Simulation summary

| formula | space group | system | theory | mean density of states in a window of roughly ±0.2 eV centred on EF [states/eV per atom] |
|---|---|---|---|---|
| Ni6 Sn1 Ta1 | P4/mmm | -2% (110) biaxial strain | LDA | 0.550 |
| Sc3O | R-3c | - | r2SCAN | 1.049 |